Calculated properties

crystal & system & theory & remark & ¹⁷O quadrupole coupling C_Q (eQV_zz/h) [MHz] \\
\hline
a-InGaZnO4 & O atom (bonded to 1 In, 1 Ga and 1 Zn; 3.24 Å from the defect) at interstitial H (charge -1; as a hydroxyl; nearest metals Zn at 2.5 Å, Ga at 2.6 Å, Ga at 2.6 Å, Zn at 2.7 Å and In at 3.0 Å) & HSE06 on r2SCAN geometries & such values missed their lab check; a learned potential made the glass; it may ionize in a larger cell; metals trap two of the electrons, and in HSE06 such forms are almost never as stable as charge +1; includes a lasting rearrangement of the glass & -3.60 \\